Computed values

Within HSE06, a Ca₂ClN(11-20) slab (P6₃/mmc) (film 5.4 angstroms in thickness) is found to have a mean nearest-neighbour (NN) spacing of 2.390 Å, a vertical distance between the film's topmost and bottommost nuclei of 4.414 Å and a shortest interatomic distance d_min of 2.191 Å. Within HSE06, a CuK₂NbSe₄(010) slab (Fddd) (film 10.0 angstroms in thickness) is found to have a mean nearest-neighbour (NN) spacing of 2.628 Å, a vertical distance between the film's topmost and bottommost nuclei of 9.455 Å and a shortest interatomic distance d_min of 2.387 Å. Within GGA-PBEsol, a (100)-cut slab of BiCaMg (thickness t ≈ 9 Å (ordered-cell indices), Ba substitution at the outermost Ca sites) is found to have a mean nearest-neighbour (NN) spacing of 3.146 Å, an out-of-plane distance between the outermost atoms of 7.542 Å and a nearest-neighbour distance from a substitution site to the rest of the slab of 3.384 Å. A (010)-cut slab of Au₄PdSc (thickness t ≈ 9 Å (ordered-cell indices), Zn substitution at the outermost Au sites) was studied in GGA-PBEsol, where its mean nearest-neighbour (NN) spacing equals 2.692 Å, its out-of-plane distance between the outermost atoms equals 6.991 Å and its nearest-neighbour distance from a substitution site to the rest of the slab equals 2.650 Å.